Simulation summary

Crystal & Space group & Case & Method & Remark & Result \\
\hline
AsSeCl & No. 156 & - & HSE06+D3 & without LO-TO splitting & maximum zone-center phonon frequency (no LO-TO splitting) 289 1/cm \\
Pb4SSe3 & P4/mmm & - & PET-OMat-S (machine-learned potential) & - & ΔE_f -0.56 eV/atom \\
Hg3ZnSeTe3 & No. 8 & - & r2SCAN meta-GGA & - & ΔE_f -0.29 eV/atom \\
Mg2ScCu3 & No. 123 & - & DFT (PBEsol) & - & B_0 80 GPa \\
AuSnBi & No. 156 & - & PET-OMat-S (machine-learned potential) & - & isotropic shear modulus μ (Hill approximation) 7.27 GPa; E_VRH 20.62 GPa; second-order elastic constant C11 55.74 GPa; second-order elastic constant C12 33.26 GPa; second-order elastic constant C13 39.20 GPa; second-order elastic constant C33 47.02 GPa \\
TaZrCGe & No. 187 & - & DFT (PBEsol) & - & DOS within ~0.2 eV of E_F 0.530 states/eV per atom; isotropic shear modulus μ (Hill approximation) 62.75 GPa; E_VRH 169.6 GPa; second-order elastic constant C11 227.5 GPa; second-order elastic constant C12 175.8 GPa; second-order elastic constant C13 157.4 GPa \\
AgZnAsO4 & No. 82 & - & r2SCAN meta-GGA & doubtful & hole effective mass m_h* harmonically averaged over directions 2.178 m_0 \\
SrCaNi2Zn & Imm2 & - & PET-OMat-S (machine-learned potential) & - & ΔE_f -0.17 eV/atom \\
hafnium germanate & No. 119 & - & revTPSS & - & ΔE_f -2.51 eV/atom \\
MgIn2SnN4 & No. 121 & - & DFT (PBEsol) & - & ΔE_f -0.20 eV/atom \\
B2AsN & P-4m2 & at 2 GPa & r2SCAN meta-GGA & without LO-TO splitting & maximum zone-center phonon frequency (no LO-TO splitting) 867 1/cm \\
Pb3MgSe2Te2 & No. 160 & - & HSE06 hybrid DFT & - & computed band-gap energy 0.87 eV \\
NbIrCo2 & No. 123 & +1.6% (110) biaxial strain, out-of-plane dimension fixed & HSEsol & - & computed band-gap energy 0.00 eV \\
Ag2In2SeS3 & No. 5 & ε_biax = +0.5% in the (001) plane & SevenNet-l3i5 (machine-learned potential) & - & cell volume per atom 26.3 Å^3/atom \\
CsZnInBr2Cl4 & No. 5 & - & r2SCAN meta-GGA & - & cell volume per atom 33.4 Å^3/atom \\
La4Sc & R-3m & at 1.5 GPa & PET-MAD-S 1.6 (machine-learned potential) & - & cell volume per atom 32.2 Å^3/atom \\
Al2Si2AsP & No. 8 & - & SOGGA & - & hole effective mass m_h* harmonically averaged over directions 0.260 m_0 \\
Ba2RuRhGe2 & No. 115 & - & PBEsol+SOC & - & DOS within ~0.2 eV of E_F 0.587 states/eV per atom \\
KSc2F7 & No. 65 & - & DFT-LDA & - & ΔE_f -4.01 eV/atom \\
W2Co3Cu & R-3m & - & HSEsol & - & DOS spin polarization near E_F -13.33 %; largest atomic spin magnetic moment 2.154 μ_B \\
La2PtMgN & No. 123 & - & PET-OMat-S (machine-learned potential) & without LO-TO splitting & maximum zone-center phonon frequency (no LO-TO splitting) 591 1/cm \\
BeCd2S2Se & Imm2 & - & r2SCAN meta-GGA & - & static relative permittivity 9.5 \\
KInO2 & No. 166 & keeping the KLuO2 lattice & PBEsol+D4 & - & static relative permittivity 11.4 \\
Al5Ge & No. 65 & - & r2SCAN+D3(BJ) & - & cell volume per atom 15.9 Å^3/atom \\
Ga5As4P & No. 44 & - & DFT-LDA & - & electron effective mass 0.03 m_0 \\
RbLaIn2Cl6 & No. 146 & +1.6% (10-10) biaxial strain, out-of-plane dimension fixed & DFT-LDA & - & computed minimum direct energy gap 3.443 eV \\
Hf2MoAg & No. 225 & - & DFT-LDA & - & second-order elastic constant C44 73.45 GPa; ν_VRH 0.344; v_L (polycrystal) 4.348 km/s; speed of sound (shear waves, polycrystal) 2.122 km/s; θ_D from the mean sound velocity 272.5 K \\
LuScIn & No. 129 & - & DFT (PBEsol) & - & resistivity–mean free path product in the basal plane 16.61 10⁻¹⁶ Ω m²; ρ_0λ along c 26.51 10⁻¹⁶ Ω m²; ν_VRH 0.350 \\
Ag2POF5 & No. 44 & keeping the Ag2AsOF5 lattice & r2SCAN meta-GGA & - & average electronic part of the relative permittivity 2.208; n_∞ (orientational average) 1.486 \\
TaAgCu4 & F-43m & - & MS1 & - & cell volume per atom 12.9 Å^3/atom \\
CaIn2P2 & No. 166 & - & PET-OMAD-S (machine-learned potential) & without LO-TO splitting & maximum zone-center phonon frequency (no LO-TO splitting) 277 1/cm \\
KIBr2 & R-3m & - & AM05 & without LO-TO splitting & maximum zone-center phonon frequency (no LO-TO splitting) 171 1/cm \\